Simulation summary

| Formula | Functional | Shortest bond from adsorbate N to surface Pt [Å] | N-H bond length within the adsorbate [Å] |
|---|---|---|---|
| NH3 adsorbed on Pt(111) | rev-vdW-DF2 | 2.12 | 1.02 |